Computed values

Crystal	Space group	Theory	Remark	Debye mean of the sound speeds [km/s]	Highest sound speed in any direction [km/s]	Lowest sound speed in any direction [km/s]	Acoustic impedance of a polycrystal [MRayl]	Least lattice thermal conductivity at 300 K by Cahill's model [W/(m K)]
Ti5N6	P3	DFT-r2SCAN	metallic, and in good metals electrons carry most of the heat	6.47	9.85	5.74	46.8	1.64
Ca23PbW7PoO48	P-1	DFT-r2SCAN	-	3.90	6.72	3.19	34.3	1.13
monoclinic Co8 O32 Os1 S7	Pm	r²SCAN+U	-	3.46	7.00	2.87	23.8	1.12